DFT results

LiIrSe2 [P-3m1, No. 164] by r2SCAN+D3(BJ)-ATM (remark: doubtful) => mean electronic relative permittivity 12.81, long-wavelength refractive index (mean over directions) 3.579
V2MoO8 [Cmm2, No. 35], +2% uniaxial strain along [100], other dimensions held by GGA-PBEsol (remark: doubtful) => mean electronic relative permittivity 6.494, long-wavelength refractive index (mean over directions) 2.548
Li2SnN2 [P-3m1, No. 164] by r²SCAN => mean electronic relative permittivity 5.720, long-wavelength refractive index (mean over directions) 2.392, birefringence (extraordinary less ordinary index) -0.301
La2TeSeHF [Imm2] by GGA-PBEsol (remark: doubtful) => mean electronic relative permittivity 8.279, long-wavelength refractive index (mean over directions) 2.877